{"compound": "LiY2AlO", "space_group": "P4/mmm, no. 123", "system": "(211) facet", "method": "r²SCAN", "γ_surf [J m⁻²]": 1.33}
{"compound": "W4MoO12", "space_group": "C2/m, no. 12", "system": "(11-2) facet", "method": "r²SCAN", "γ_surf [J m⁻²]": 0.95}